DFT results

Ge dangling bond (backed by two Si and one Ge) with B in place of the Ge near the interface of SiO2 on relaxed Si0.25Ge0.75(001), in the Si₀.₂₅Ge₀.₇₅, 1.4 Å away from interface 1 by r2SCAN (remark: one site in one model; not checked against measurements) => passivation reaction energy (negative if exothermic) exchanging atoms with α-rhombohedral B and Ge (Fermi level at mid-gap of Si0.25Ge0.75) 0.57 eV